formula  symmetry  system  theory  remark  result  expt.
ordered Ba0.5Sr0.5S0.25Se0.75  Pmmm, #47  -  rMS-RPBEl  -  hole mass (harmonic mean over directions) 0.562 m_e; energy of mixing from Ba4SSe3 and Sr4SSe3 in the Pmmm structure 20.08 meV/atom  -
CuZn2GaTe4  I-42m, #121  -  PET-OMat-S (machine-learned potential)  -  formation energy -0.4 eV/atom  -
Mg3NF3  Pm-3m, #221  -  r2SCAN  -  Poisson's ratio (Hill average) 0.194; longitudinal speed of sound in a polycrystal 8.769 km/s; transverse speed of sound in a polycrystal 5.402 km/s; elastic Debye temperature 809.6 K  -
ScZrNi4Al2  P-6m2, #187  -  HSE06  -  lowest optical phonon at the zone centre (negative if imaginary) 111.0 cm⁻¹  -
YSc2InN  P4/mmm  +0.75% uniaxial strain along [110]  PBEsol  -  density of states within about 0.2 eV of the Fermi level 0.459 states/eV per atom; energy relative to the unstrained cell 0.710 meV/atom; uniaxial stress, positive in tension 1.605 GPa  -
ZrBiSe  Immm  on the lattice of ZrSbSe  LDA  -  lowest optical phonon at the zone centre (negative if imaginary) 53.46 cm⁻¹  -
tetragonal SrHfO3  -  -  r2SCAN  -  formation energy -3.6 eV/atom  SrHfO3 (Pnma): formation enthalpy -426.26 kcal/mol (298 K)
ordered Ge0.8Si0.2  C2/m, #12  -  HSE06  doubtful: it includes the strain energy of another functional's geometry  formation energy 0.0 eV/atom  -
CuAgZnSiSTe3  P1, #1  -0.8% biaxial strain parallel to (001)  HSE06  -  longest distance from Ag to its first shell of neighbours 2.766 Å; strain normal to the (001) plane 0.953 %  -
alpha-Co  P63/mmc, #194  -  EAM (force field)  -  lowest optical phonon at the zone centre (negative if imaginary) 131.2 cm⁻¹  -
KInSi  P-6m2, #187  -  PET-MAD-S 1.6 (machine-learned potential)  -  elastic constant C44 12.43 GPa; Poisson's ratio (Hill average) 0.224; longitudinal speed of sound in a polycrystal 4.422 km/s; transverse speed of sound in a polycrystal 2.636 km/s; elastic Debye temperature 276.7 K  -
Sr2AlGa3S4Se4  Pm  -  r2SCAN  -  hole mass (harmonic mean over directions) 0.770 m_e; highest zone-centre vibration of the computed cell 448.8 cm⁻¹; energy of mixing from SrGa2S2Se2 and SrAl2S2Se2 in the Cccm structure 0.797 meV/atom  -